{"compound": "AuAg2", "space_group": "No. 189", "system": "Li substituting for Au (LiAu) (site 1 of 2), 1 of 9 replaced", "method": "DFT-r2SCAN", "substitution energy E_sub [eV]": -0.50}